{"formula": "Ba3SrSi8", "sg": "P-3m1", "xc": "PET-MAD-S 1.6 (machine-learned potential)", "elastic stiffness constant C44 [GPa]": 46.38, "maximum zone-centre phonon frequency ω_max of the modelled cell [1/cm]": 408.2, "energy relative to the composition-weighted average of BaSi₂ and SrSi₂ in their P-3m1 forms [meV atom⁻¹]": 4.338, "isotropic Poisson ratio (VRH)": 0.241, "longitudinal acoustic velocity (polycrystalline average) [km s⁻¹]": 4.817, "polycrystalline transverse sound velocity [km s⁻¹]": 2.815}
{"formula": "hexagonal CaAu₂Al", "sg": "#194", "xc": "SevenNet-0 (machine-learned potential)", "elastic stiffness constant C44 [GPa]": 25.00, "isotropic Poisson ratio (VRH)": 0.346}
{"formula": "trigonal Fr₂KI₃", "sg": "#164", "xc": "PET-MAD-S 1.6 (machine-learned potential)", "elastic stiffness constant C44 [GPa]": 7.75, "isotropic Poisson ratio (VRH)": 0.273, "longitudinal acoustic velocity (polycrystalline average) [km s⁻¹]": 1.942, "polycrystalline transverse sound velocity [km s⁻¹]": 1.085, "θD^el [K]": 94.26}
{"formula": "La2SeF2Cl2", "sg": "R-3m", "xc": "PET-MAD-S 1.6+D3(BJ) (machine-learned potential)", "elastic stiffness constant C44 [GPa]": 19.28, "isotropic Poisson ratio (VRH)": 0.275}
{"formula": "Zr2NbPd", "sg": "P4/mmm", "xc": "PET-OMAD-S (machine-learned potential)", "elastic stiffness constant C44 [GPa]": 47.72, "isotropic Poisson ratio (VRH)": 0.365, "longitudinal acoustic velocity (polycrystalline average) [km s⁻¹]": 4.575, "polycrystalline transverse sound velocity [km s⁻¹]": 2.109, "θD^el [K]": 266.2}
{"formula": "Cd2SnS2Se", "sg": "P3m1", "xc": "PET-OMat-S (machine-learned potential)", "elastic stiffness constant C44 [GPa]": 25.65, "isotropic Poisson ratio (VRH)": 0.315, "longitudinal acoustic velocity (polycrystalline average) [km s⁻¹]": 3.936, "polycrystalline transverse sound velocity [km s⁻¹]": 2.045, "θD^el [K]": 238.9}
{"formula": "tetragonal Sc₃Zn₂Ga", "sg": "#123", "xc": "SevenNet-l3i5 (machine-learned potential)", "elastic stiffness constant C44 [GPa]": 34.37, "isotropic Poisson ratio (VRH)": 0.351, "longitudinal acoustic velocity (polycrystalline average) [km s⁻¹]": 4.576, "polycrystalline transverse sound velocity [km s⁻¹]": 2.190, "θD^el [K]": 275.9}
{"formula": "rhombohedral Cu₃Si₂", "sg": "#166", "xc": "PET-OMat-S (machine-learned potential)", "elastic stiffness constant C44 [GPa]": 54.08, "isotropic Poisson ratio (VRH)": 0.365, "longitudinal acoustic velocity (polycrystalline average) [km s⁻¹]": 5.152, "polycrystalline transverse sound velocity [km s⁻¹]": 2.377, "θD^el [K]": 342.7}
{"formula": "NiCuAl3", "sg": "R3m", "xc": "EAM (force field)", "remark": "doubtful: it relaxed to a cell whose proportions differ from the given one's by over 8%", "elastic stiffness constant C44 [GPa]": 31.40, "isotropic Poisson ratio (VRH)": 0.334, "longitudinal acoustic velocity (polycrystalline average) [km s⁻¹]": 5.403, "polycrystalline transverse sound velocity [km s⁻¹]": 2.695, "θD^el [K]": 367.7}
{"formula": "Ti2NiAl3", "sg": "P63/mmc", "xc": "SevenNet-0 (machine-learned potential)", "elastic stiffness constant C44 [GPa]": 58.19, "isotropic Poisson ratio (VRH)": 0.319, "longitudinal acoustic velocity (polycrystalline average) [km s⁻¹]": 7.087, "polycrystalline transverse sound velocity [km s⁻¹]": 3.655, "θD^el [K]": 495.3}
{"formula": "Ti6CoGa2", "sg": "P-62m", "xc": "DFT-HSE06", "elastic stiffness constant C44 [GPa]": 96.71, "isotropic Poisson ratio (VRH)": 0.276}
{"formula": "tetragonal Cs₂PtF₄Cl₂", "sg": "#139", "xc": "PET-MAD-S 1.6+D3(BJ) (machine-learned potential)", "elastic stiffness constant C44 [GPa]": 6.57, "isotropic Poisson ratio (VRH)": 0.269, "longitudinal acoustic velocity (polycrystalline average) [km s⁻¹]": 2.542, "polycrystalline transverse sound velocity [km s⁻¹]": 1.429, "θD^el [K]": 168.6}
{"formula": "tetragonal BeAg₂SnS₄", "sg": "#121", "xc": "PET-OMat-S (machine-learned potential)", "elastic stiffness constant C44 [GPa]": 30.05, "isotropic Poisson ratio (VRH)": 0.324, "longitudinal acoustic velocity (polycrystalline average) [km s⁻¹]": 4.469, "polycrystalline transverse sound velocity [km s⁻¹]": 2.281, "θD^el [K]": 273.5}
{"formula": "hexagonal Sr₂Hg₃Al", "sg": "#187", "xc": "PET-MAD-S 1.6 (machine-learned potential)", "elastic stiffness constant C44 [GPa]": 18.28, "maximum zone-centre phonon frequency ω_max of the modelled cell [1/cm]": 187.9, "isotropic Poisson ratio (VRH)": 0.279, "longitudinal acoustic velocity (polycrystalline average) [km s⁻¹]": 2.760, "polycrystalline transverse sound velocity [km s⁻¹]": 1.528, "θD^el [K]": 167.0}
{"formula": "tetragonal Sc₅Pd₄Al", "sg": "#123", "xc": "MACE-MPA-0 (machine-learned potential)", "elastic stiffness constant C44 [GPa]": 44.28, "isotropic Poisson ratio (VRH)": 0.327, "longitudinal acoustic velocity (polycrystalline average) [km s⁻¹]": 4.735, "polycrystalline transverse sound velocity [km s⁻¹]": 2.400, "θD^el [K]": 303.3}
{"formula": "tetragonal HfTa₂N", "sg": "#129", "xc": "PET-OMAD-S (machine-learned potential)", "elastic stiffness constant C44 [GPa]": 78.54, "isotropic Poisson ratio (VRH)": 0.340, "longitudinal acoustic velocity (polycrystalline average) [km s⁻¹]": 4.374, "polycrystalline transverse sound velocity [km s⁻¹]": 2.152, "θD^el [K]": 293.3}